Computed values

When Mn3Pd4Al (I4/mmm) is calculated with DFT-r2SCAN, the abs(CQ) for Al is 1.24 MHz and the highest NQR transition frequency for Al is 0.372 MHz.
When Zn2SnGeN4 (Pmn2_1, #31) is calculated with DFT-r2SCAN, the compression modulus is 169 GPa.